{"compound": "WMoTe4", "space_group": "P2_1/m, #11", "method": "PBE+D3(BJ)", "density of states N(E) averaged over approximately EF ± 0.4 eV [states/eV per atom]": 0.336}
{"compound": "NbWS2Se2", "space_group": "P-6m2, #187", "system": "substitutional Sb impurity at the S site, 25% Sb doping", "method": "SCAN", "density of states N(E) averaged over approximately EF ± 0.4 eV [states/eV per atom]": 0.354}
{"compound": "Y3TiO6", "space_group": "P-62m", "method": "PBEsol", "density of states N(E) averaged over approximately EF ± 0.4 eV [states/eV per atom]": 0.404, "spin polarization near the Fermi level [%]": 50.58, "maximum site-projected spin moment [μ_B]": 0.513}
{"compound": "Nb2CIn MAX phase", "space_group": "P63/mmc", "system": "W substituting for Nb, 1 in 16", "method": "r²SCAN", "density of states N(E) averaged over approximately EF ± 0.4 eV [states/eV per atom]": 0.430}
{"compound": "Ti3CN2", "space_group": "C2/m, #12", "system": "neutral missing C atom, 30 atoms per supercell", "method": "PBEsol", "density of states N(E) averaged over approximately EF ± 0.4 eV [states/eV per atom]": 0.351}
{"compound": "CaCuP", "space_group": "P63/mmc", "system": "neutral P vacancy, 24-atom cell", "method": "LAK", "density of states N(E) averaged over approximately EF ± 0.4 eV [states/eV per atom]": 0.284}
{"compound": "NbWSe2Te2", "space_group": "P-6m2, #187", "method": "PBE", "remark": "doubtful", "density of states N(E) averaged over approximately EF ± 0.4 eV [states/eV per atom]": 0.495}
{"compound": "TiNbSi4", "space_group": "Amm2, #38", "system": "neutral missing Si atom (site 1 of 4), 30 atoms per supercell", "method": "PBEsol", "density of states N(E) averaged over approximately EF ± 0.4 eV [states/eV per atom]": 0.319}
{"compound": "PdTeSe", "space_group": "P3m1, #156", "method": "PBE", "density of states N(E) averaged over approximately EF ± 0.4 eV [states/eV per atom]": 0.419}
{"compound": "rutile-type CrO2", "system": "neutral O interstitial, 24 atoms per supercell", "method": "LAK", "density of states N(E) averaged over approximately EF ± 0.4 eV [states/eV per atom]": 0.252, "spin polarization near the Fermi level [%]": 100, "total spin moment ms of the cell [μ_B]": 16, "maximum site-projected spin moment [μ_B]": 2.415}
{"compound": "Si2GeSn", "space_group": "P3m1, #156", "method": "PBE", "density of states N(E) averaged over approximately EF ± 0.4 eV [states/eV per atom]": 0.082}
{"compound": "CuSe2", "space_group": "Pa-3", "method": "SCAN", "density of states N(E) averaged over approximately EF ± 0.4 eV [states/eV per atom]": 0.565}
{"compound": "Ta4N5", "space_group": "I4/m", "system": "neutral N vacancy (5-fold site), 36-atom cell", "method": "PBEsol", "density of states N(E) averaged over approximately EF ± 0.4 eV [states/eV per atom]": 0.244}
{"compound": "In3GaAs2Sb2", "space_group": "Pm", "system": "Sn substituting for Sb (4-fold site), 25% Sn", "method": "r²SCAN+D3(BJ)", "density of states N(E) averaged over approximately EF ± 0.4 eV [states/eV per atom]": 0.355}
{"compound": "Hf4C3N", "space_group": "R-3m, #166", "system": "substitutional P impurity at the C site (site 2 of 2), sublattice concentration 1/12", "method": "PBEsol", "density of states N(E) averaged over approximately EF ± 0.4 eV [states/eV per atom]": 0.192}
{"compound": "C15 CaAl2", "space_group": "Fd-3m, #227", "method": "PBEsol", "density of states N(E) averaged over approximately EF ± 0.4 eV [states/eV per atom]": 0.480}